Simulation summary

| Compound | Symmetry | System | Functional | Remark | Result |
|---|---|---|---|---|---|
| CF3⁺ formation by elimination of neutral SnH from gas-phase SnH(CF3)⁺ | - | - | ωB97M-V//ωB97X-D3(BJ) | not checked against measurements | dissociation energy at 0 K 2.33 eV |
| monoclinic (P21/c) ZrO2 with Sc on 6.25% of the cation sites and compensating vacancies on 1.56% of the O sites | - | clamped to the polar phase's (001) plane at 0% biaxial strain, in its own lowest orientation, one quasi-random Zr30Sc2O63 cell | r²SCAN | not checked against measurements | film energy relative to the polar orthorhombic phase (Pca2_1) film -42.9 meV per formula unit |
| amorphous SiO2 with 4.1 OH/nm² | - | reaction O-H* + SiH2I2 → O-SiH2I* + HI, 1.45 nm² supercell, gas pressure 10 Pa | transition-state theory on r²SCAN+rVV10 | this method missed its lab check on sticking probabilities; one patch of a glass that a learned potential made; the slab has a lower form | Ea(from adsorbed state, 250 °C) in the Arrhenius rate law 0.82 eV; log10 of the frequency factor for reaction of the adsorbed molecule in s⁻¹ at 250 °C 11.6; log10 of the first-order rate constant for reaction of the adsorbed species, in s⁻¹, at 250 °C 3.7; log10 of the rate constant of the reverse reaction in s⁻¹ at 250 °C 3.3; lg of the reactive collision probability at the surface at 250 °C -7.4 |
| CH3CH2CH adsorbed on Ni(111) | - | - | RPBE//rev-vdW-DF2 | the same calculation in rev-vdW-DF2 missed its lab check | E_form using CH4 gas and H2 gas as references 2.95 eV |
| interstitial H atom in the vicinity of the a-Al2O3/a-In3GaZn2O8 interface | - | on the a-In3GaZn2O8 side, 2.8 Å from interface 1, bonds: 1 O at charge +1, 1 In and 1 Zn at charge -1 | HSE | one site in one model; one charge is only metastable; the glass itself may hold the carrier; its depth differs with its charge; this method missed its lab check; includes rebonding | mass-weighted structural difference between the equilibrium geometries in charge states +1 and -1 11.4 amu^½ Å |
| polar orthorhombic (space group No. 29) ZrO2 co-substituted with La (6.25% of cation sites) and Si (3.12% of cation sites) plus compensating O-site vacancies (1.56% of O sites) | - | stress-free, one Zr29La2SiO63 SQS, homogeneous ferroelectric reversal along the tetragonal-mediated path | r²SCAN | not checked against measurements | ΔE between final and initial polarization states, E_final − E_initial, with dopants kept on their original sites 30.4 meV per formula unit; Psp (half the switching charge along c) 38.1 μC cm⁻² |
| gaseous SiH3(OEt) | - | name: ethoxysilane | B2GP-PLYP-D3(BJ)//ωB97X-D3(BJ) | not checked against measurements | vertical IE 10.62 eV; adiabatic ionization energy 9.95 eV |
| Cu at the Σ7 (0001) twist grain boundary in hcp Ru | - | substituting for Ru, 0.75 solute atoms per nm² | LAK + Landauer transport | the same calculation in r2SCAN missed its lab check on pure metals' clean boundaries; may not be converged | solute-induced increase in specific grain boundary resistance 0.007 fΩ m²; specific resistance 0.640 fΩ m²; average probability of electron reflection 52.0 %; specific Landauer conductance (per unit area) 0.8125 ×10¹⁵ S/m² |
| zinc-blende GaAs | F-43m | B on Ga's site next to a vacancy of As, charge +1 | r²SCAN | the vacancy's electrons may be shared out unevenly | mean Bader charge on 3 As atoms at 2.7 Å from the defect centre -0.52 e; mean Bader charge on 2 Ga atoms at 3.0 Å from the defect centre 0.45 e; Bader atomic charge at a single Ga site (distance to defect centre: 3.7 Å) 0.61 e; mean Bader charge on 4 Ga atoms at 4.0 Å from the defect centre 0.67 e; mean Bader charge on 2 As atoms at 4.0 Å from the defect centre -0.63 e; mean Bader charge on 2 As atoms at 4.2 Å from the defect centre -0.66 e |
| gaseous ZrCl(OMe)3 | - | name: chlorotrimethoxozirconium | ωB97M-V//ωB97X-D3(BJ) | not checked against measurements; the ion is at best metastable | anion VDE 1.43 eV |
| amorphous In-Ga-Zn oxide (In:Ga:Zn = 2:1:2) | - | Zn atom (bonded to 4 O; 3.15 Å from the defect) at an O vacancy holding two H (charge +2; as one H on metal and a hydroxyl; the missing O was bonded to 2 In, 1 Ga and 1 Zn; nearest metals Zn at 1.9 Å, In at 2.2 Å, Ga at 2.4 Å, In at 2.6 Å and Zn at 3.2 Å) | r²SCAN | not checked against measurements; a learned potential made the glass; without the cell's charged background, about 0.2 eV higher per unit of positive charge; with the core hole its sign may differ | initial-state chemical shift of the Zn 1s binding energy from its mean in the defect-free film 0.23 eV; Zn 1s BE shift (initial state only, same atom, defective minus pristine) 0.33 eV |
| pristine TiN(100) | - | reaction C5H7O2* + H2 → Hacac + H* at a full inhibitor layer of acetylacetone (enol) (bound by Hacac → C5H7O2* + ½ H2; 3.4 per nm²), 1.78 nm² supercell, gas pressure 10 Pa | transition-state theory on optB88-vdW//r²SCAN+rVV10 | r2SCAN+rVV10 missed its lab check on layers' densities and losses | Ea(from adsorbed state, 250 °C) in the Arrhenius rate law 1.37 eV; log10 of the first-order rate constant for reaction of the adsorbed species, in s⁻¹, at 250 °C -1.3; log10 of the rate constant of the reverse reaction in s⁻¹ at 250 °C 12.8; Arrhenius-form activation energy for release of the gaseous product from the surface at 250 °C 0.98 eV; log10(k_des/s⁻¹) of the gaseous product at 250 °C 10.1; lg of the reactive collision probability at the surface at 250 °C -18.0 |
| otherwise H-covered 4H-SiC(000-1) with bilayer steps | - | reaction SiHCl3(g) → SiHCl2* + Cl* (dissociative adsorption) at two neighbouring atoms of a step's edge (bare Si and bare Si), 2.62 nm² cell | RPBE//r²SCAN+rVV10 | r2SCAN+rVV10 missed its lab check on barriers; a lower path may exist; a spin crossing wasn't calculated; its electronic state is in doubt | activation barrier relative to the adsorbed state 0.37 eV; activation energy for the back reaction 2.48 eV; overall activation energy, largest rise from any state to a later one 0.53 eV |
| monoclinic HfO2 | P21/c | complex formed by Sn replacing Hf and an O vacancy (SnHf–VO), on O bonded to 3 Hf at 2.08 Å on average, magnetization 0 μB per cell at charge +2 and 1 μB per cell at charge +1, not the lowest-energy form at charge +2 | HISS | one charge is never the lowest (negative U); such values missed their lab check | spectral width of the emission at T = 0 K (e⁻ capture, initial q = +2) 0.55 eV |
| beta-Si3N4 | P63/m | Fe interstitial (Fe_{i}), charge 0, spin 1, about S6 symmetry, nucleus: N with 3 Si at 1.73 Å, 3.3 Å from the atom with the most spin, mean of 6 alike | DD-PBE0 on HSE06 geometries | - | ¹⁴N Fermi contact hyperfine constant -2.02 MHz; dipolar hyperfine coupling T of ¹⁴N (A∥ = A_iso + 2T) 0.10 MHz; ¹⁴N nuclear quadrupole coupling constant -2.38 MHz; atomic spin population (Voronoi partitioning) -0.016 electrons |
| a-InGaZnO4 (low density, 5.53 g/cc) | - | O atom (bonded to 3 Ga; 2.64 Å from the defect) at interstitial H (charge +1; as a hydroxyl; nearest metals Ga at 2.4 Å, In at 2.7 Å, Ga at 2.8 Å, Zn at 2.9 Å and Ga at 2.9 Å) | r²SCAN | such values missed their lab check; a learned potential made the glass | ¹⁷O NMR quadrupolar coupling parameter C_Q 4.72 MHz; asymmetry parameter η of the electric field gradient tensor 0.19 |